DFT results

TiSiC2 (R3m)
functional: LAK
mean electron effective mass: 0.75 m_e

Li₂ThGeSe₄ (P2/m, No. 10)
functional: TASK
mean electron effective mass: 0.92 m_e

NaIrSe₂ (R3m, No. 160)
functional: r2SCAN meta-GGA
mean electron effective mass: 0.30 m_e

Be₂Cd₃STe₄ (Imm2, No. 44)
functional: PBEsol+D3(BJ)
mean electron effective mass: 0.12 m_e

ordered GaP₀.₅As₀.₂₅Sb₀.₂₅ (P3m1, No. 156)
functional: HSE06 hybrid DFT
mean electron effective mass: 0.13 m_e

CsSnTe₂S (P1, No. 1)
functional: DFT-LDA
mean electron effective mass: 0.22 m_e

CsRbHfCl₄Br₂ (I4̄m2, No. 119)
functional: r2SCAN+rVV10
remark: doubtful
mean electron effective mass: 1.48 m_e

Si2TeS3 (C2)
functional: TASK
mean electron effective mass: 0.54 m_e

ordered Ga₀.₅Al₀.₅As₀.₇₅Sb₀.₂₅ (Cmm2, No. 35)
functional: PBEsol+D3(BJ)
mean electron effective mass: 0.05 m_e

ordered AgGaTe₁.₅S₀.₅ (C2, No. 5)
functional: DFT (PBEsol)
mean electron effective mass: 0.06 m_e

K₆B₂Sb₂AsP (P1, No. 1)
functional: TASK
mean electron effective mass: 1.00 m_e

CsRbMg2Bi2 (P4mm)
functional: DFT-LDA
mean electron effective mass: 0.07 m_e

HgBi₂F₈ (C2/m, No. 12)
functional: r2SCAN meta-GGA
mean electron effective mass: 1.62 m_e

K₄OCl₂ (I4/mmm, No. 139)
functional: DFT-LDA
mean electron effective mass: 0.42 m_e

Mo2SSe2Te (Pm)
functional: DFT-LDA
remark: doubtful
mean electron effective mass: 0.60 m_e

TiSi4C5 (P3m1)
functional: AK13
mean electron effective mass: 0.53 m_e

HfSn2S2Se4 (P3m1)
functional: HSE06 hybrid DFT
mean electron effective mass: 0.41 m_e

caesium peroxide (Immm, No. 71)
functional: rSCAN
mean electron effective mass: 0.57 m_e

K₂SnHfTe₂Se₂ (P2/m, No. 10)
functional: r2SCAN meta-GGA
remark: doubtful: the gap is so narrow that the bands may be inverted
mean electron effective mass: 0.64 m_e

TaNiGa (F4̄3m, No. 216)
functional: MS-PBEl
remark: doubtful: the gap is so narrow that the bands may be inverted
mean electron effective mass: 0.23 m_e

RbNa₂P (Pmmn, No. 59)
functional: r2SCAN meta-GGA
mean electron effective mass: 0.15 m_e

SrMgTe₂ (R3̄m, No. 166)
functional: DFT (PBEsol)
mean electron effective mass: 0.36 m_e

Ba₂GaO₃Br (P4/nmm, No. 129)
functional: r2SCAN+D3(BJ)
mean electron effective mass: 0.38 m_e

Li4AgCl5 (R3m)
functional: TASK
mean electron effective mass: 1.01 m_e

Mg3Zn2S4Te (P1)
functional: AM05
mean electron effective mass: 0.20 m_e

ordered Zn₀.₅Cd₀.₅Se₀.₂₅S₀.₇₅ (P1, No. 1)
functional: r2SCAN meta-GGA
mean electron effective mass: 0.15 m_e

LiAgTeBr₆ (R3, No. 146)
functional: TASK
remark: doubtful
mean electron effective mass: 3.47 m_e

Ba₄HfGe₃O₁₂ (P4/mmm, No. 123)
functional: WC
mean electron effective mass: 0.30 m_e

LiTeO₃F (C2/m, No. 12)
functional: r2SCAN meta-GGA
mean electron effective mass: 0.67 m_e

Lu2Si2O7 (P21/c)
functional: DFT (PBEsol)
mean electron effective mass: 0.44 m_e

NaYIn2Cl6 (R3)
functional: DFT (PBEsol)
mean electron effective mass: 1.06 m_e

SrNa₂SiTe₄ (I4̄2m, No. 121)
functional: DFT (PBEsol)
mean electron effective mass: 0.36 m_e